First-principles data

rock-salt ScS by r²SCAN → r2SCAN square-wire resistivity ρ (w = 8 nm, T = 300 K, any SOC correction included) 38.2 μΩ-cm, electron transport relaxation time τ_tr at room temperature (Drude model, r2SCAN, incl. any SOC correction) 3.4 fs, Ziman resistivity ρ_e-ph at T = 77 K (r²SCAN plus SOC correction, if any) 5.37 μΩ-cm, r2SCAN plasma energy including any spin-orbit correction 6.70 eV, phonon-limited TCR at room temperature 0.358 % per K, maximum-to-minimum directional resistivity ratio from r2SCAN with any spin-orbit coupling correction 1.00
CoCuBr₄ (space group I-4) by HSE → optical birefringence at a wavelength of 193 nm based on the HSE06 electronic structure 0.221, HSE06 refractive index at 193 nm 2.03